First-principles data

DFT (r2SCAN) predicts that HfTaPd10 [C2/m] has a mean density of states in a window of roughly ±0.4 eV centred on EF of 0.452 states/eV per atom.